Calculated properties

## Si(100)-(2×1), with one H on each dimer atom, Cl atom (bonded to Zr; one of 4 alike) of intact adsorbed ZrCl4, coverage 0.85 per nm²
r2SCAN+rVV10 results
interatomic distance between bonded Cl and Zr atoms: 2.34 Å
vertical position with respect to the top non-H surface atom prior to adsorption: 4.0 Å